Computed values

r2SCAN gives an In atom (bonded to 5 O and 1 H; to 5 O without the defect; 2.00 Å from the defect) at interstitial H (charge -1; as H on metal; nearest metals In at 1.8 Å, In at 2.0 Å, Zn at 2.5 Å, Zn at 2.7 Å and In at 2.9 Å) in amorphous indium gallium zinc oxide with an atomic ratio of In:Ga:Zn = 5:1:3 (remark: not checked against measurements; a learned potential made the glass; usually not the lowest form at this charge; without the cell's charged background, about 0.2 eV higher per unit of positive charge; with the core hole its sign may differ) an initial-state In 1s binding energy relative to the average for indium in the defect-free film of 0.10 eV and a change in the atom's initial-state In 1s binding energy on introducing the defect of -0.15 eV. r2SCAN gives an In atom (bonded to 5 O; 2.72 Å from the defect) at two interstitial H from a split H2 (charge 0; as one H on metal and a hydroxyl; the metals nearest to either H are Zn at 1.6 Å, Zn at 2.4 Å, Zn at 2.5 Å, In at 2.6 Å and In at 2.7 Å) in amorphous In-Zn oxide (In:Zn = 1:5) (remark: not checked against measurements; a learned potential made the glass; includes a lasting rearrangement of the glass; with the core hole its sign may differ) an initial-state In 1s binding energy relative to the average for indium in the defect-free film of 0.11 eV and a change in the atom's initial-state In 1s binding energy on introducing the defect of 0.27 eV. r2SCAN gives an In atom (bonded to 4 O and 1 H; to 4 O without the defect; 1.94 Å from the defect) at an O vacancy holding one H (charge +1; as H on metal; the missing O was bonded to 2 In and 1 Ga; nearest metals In at 2.0 Å, Ga at 2.0 Å, In at 2.1 Å, Ga at 3.2 Å and Zn at 3.6 Å) in amorphous indium gallium zinc oxide with an atomic ratio of In:Ga:Zn = 2:1:2 (remark: not checked against measurements; a learned potential made the glass; includes a lasting rearrangement of the glass; without the cell's charged background, about 0.2 eV higher per unit of positive charge; with the core hole its sign may differ) an initial-state In 1s binding energy relative to the average for indium in the defect-free film of 0.36 eV and a change in the atom's initial-state In 1s binding energy on introducing the defect of 0.05 eV. r2SCAN predicts that an In atom (bonded to 5 O; 3.08 Å from the defect) at an O vacancy holding one H (charge -1; as H on metal; the missing O was bonded to 3 In; nearest metals In at 1.8 Å, In at 2.1 Å, In at 2.4 Å, In at 3.4 Å and In at 3.6 Å) in amorphous InZnO_x (In/Zn = 5/1) (remark: not checked against measurements; a learned potential made the glass; it may ionize in a larger cell; metals trap two of the electrons, and in HSE06 such forms are almost never as stable as charge +1; without the cell's charged background, about 0.2 eV higher per unit of positive charge; with the core hole its sign may differ) has an initial-state In 1s binding energy relative to the average for indium in the defect-free film of 0.10 eV and a change in the atom's initial-state In 1s binding energy on introducing the defect of -0.01 eV. r2SCAN predicts that an In atom (bonded to 6 O; 3.51 Å from the defect) at an O vacancy (charge 0; the missing O was bonded to 3 In and 1 Zn; nearest metals In at 2.0 Å, In at 2.1 Å, Zn at 2.5 Å, In at 2.7 Å and Zn at 2.9 Å) in amorphous In-Ga-Zn oxide (In:Ga:Zn = 3:1:1) (remark: not checked against measurements; a learned potential made the glass; it may ionize in a larger cell; with the core hole its sign may differ) has an initial-state In 1s binding energy relative to the average for indium in the defect-free film of -0.21 eV and a change in the atom's initial-state In 1s binding energy on introducing the defect of 0.01 eV. r2SCAN predicts that an In atom (bonded to 3 O; to 4 O without the defect; 1.88 Å from the defect) at an O vacancy holding one H (charge -1; as H on metal; the missing O was bonded to 2 In and 2 Zn; nearest metals Zn at 1.8 Å, In at 1.9 Å, In at 1.9 Å, Zn at 2.5 Å and Zn at 3.1 Å) in amorphous indium gallium zinc oxide with an atomic ratio of In:Ga:Zn = 5:1:6 (remark: not checked against measurements; a learned potential made the glass; the structure isn't a minimum in HSE06; metals trap two of the electrons, and in HSE06 such forms are almost never as stable as charge +1; without the cell's charged background, about 0.2 eV higher per unit of positive charge; with the core hole its sign may differ) has an initial-state In 1s binding energy relative to the average for indium in the defect-free film of 0.60 eV and a change in the atom's initial-state In 1s binding energy on introducing the defect of 0.37 eV. r2SCAN gives an In atom (bonded to 6 O; 3.90 Å from the defect) at interstitial H (charge -1; as H on metal; nearest metals Zn at 1.7 Å, In at 1.9 Å, Zn at 2.2 Å, In at 2.5 Å and Zn at 2.9 Å) in amorphous InZnO_x (In/Zn = 1/3) (remark: not checked against measurements; a learned potential made the glass; usually not the lowest form at this charge; without the cell's charged background, about 0.2 eV higher per unit of positive charge; with the core hole its sign may differ) an initial-state In 1s binding energy relative to the average for indium in the defect-free film of -0.03 eV and a change in the atom's initial-state In 1s binding energy on introducing the defect of -0.04 eV. r2SCAN gives an In atom (bonded to 5 O; to 4 O without the defect; 2.72 Å from the defect) at interstitial H (charge -1; as a hydroxyl; nearest metals Ga at 2.5 Å, In at 2.6 Å, In at 2.7 Å, In at 3.0 Å and In at 3.2 Å) in amorphous In-Ga-Zn oxide (In:Ga:Zn = 2:3:1) (remark: not checked against measurements; a learned potential made the glass; it may ionize in a larger cell; metals trap two of the electrons, and in HSE06 such forms are almost never as stable as charge +1; without the cell's charged background, about 0.2 eV higher per unit of positive charge; with the core hole its sign may differ) an initial-state In 1s binding energy relative to the average for indium in the defect-free film of -0.11 eV and a change in the atom's initial-state In 1s binding energy on introducing the defect of -0.20 eV. r2SCAN predicts that an In atom (bonded to 5 O; 3.88 Å from the defect) at an O vacancy holding two H (charge +2; as one H on metal and a hydroxyl; the missing O was bonded to 4 In; nearest metals In at 1.9 Å, In at 2.0 Å, In at 2.4 Å, In at 2.6 Å and In at 3.3 Å) in amorphous InZnO_x (In/Zn = 2/1) (remark: not checked against measurements; a learned potential made the glass; includes a lasting rearrangement of the glass; without the cell's charged background, about 0.2 eV higher per unit of positive charge; with the core hole its sign may differ) has an initial-state In 1s binding energy relative to the average for indium in the defect-free film of 0.27 eV and a change in the atom's initial-state In 1s binding energy on introducing the defect of 0.31 eV. r2SCAN gives an In atom (bonded to 6 O; 3.32 Å from the defect) at an O vacancy with one H 2.8 Å away (charge -1; as H on metal; the missing O was bonded to 3 Ga; the metals nearest to the vacant site are Ga at 1.5 Å, Ga at 1.7 Å, Ga at 2.2 Å, Ga at 3.2 Å and Ga at 3.3 Å) in amorphous In-Ga oxide (In:Ga = 1:5) (remark: not checked against measurements; a learned potential made the glass; metals trap two of the electrons, and in HSE06 such forms are almost never as stable as charge +1; without the cell's charged background, about 0.2 eV higher per unit of positive charge; with the core hole its sign may differ) an initial-state In 1s binding energy relative to the average for indium in the defect-free film of -0.21 eV and a change in the atom's initial-state In 1s binding energy on introducing the defect of -0.09 eV. r2SCAN gives an In atom (bonded to 5 O and 1 H; to 5 O without the defect; 2.17 Å from the defect) at interstitial H (charge -1; as H on metal; nearest metals Zn at 1.6 Å, Zn at 1.9 Å, In at 2.2 Å, Zn at 3.0 Å and In at 3.4 Å) in amorphous InZnO_x (In/Zn = 1/2) (remark: not checked against measurements; a learned potential made the glass; usually not the lowest form at this charge; without the cell's charged background, about 0.2 eV higher per unit of positive charge; with the core hole its sign may differ) an initial-state In 1s binding energy relative to the average for indium in the defect-free film of 0.00 eV and a change in the atom's initial-state In 1s binding energy on introducing the defect of 0.04 eV. r2SCAN predicts that an In atom (with a share of the trapped electrons; neighbours O at 2.20, 2.23, 2.26 and 2.45 Å; nearest metal Zn at 2.65 Å; 3.23 Å from the defect) at interstitial H (charge -1; as a hydroxyl; nearest metals Zn at 2.5 Å, Zn at 2.6 Å, In at 2.8 Å, Ga at 3.0 Å and In at 3.2 Å) in amorphous indium gallium zinc oxide with an atomic ratio of In:Ga:Zn = 2:1:3 (remark: not checked against measurements; a learned potential made the glass; it may ionize in a larger cell; metals trap two of the electrons, and in HSE06 such forms are almost never as stable as charge +1; includes a lasting rearrangement of the glass; without the cell's charged background, about 0.2 eV higher per unit of positive charge; with the core hole its sign may differ) has an initial-state In 1s binding energy relative to the average for indium in the defect-free film of 0.11 eV and a change in the atom's initial-state In 1s binding energy on introducing the defect of 0.01 eV.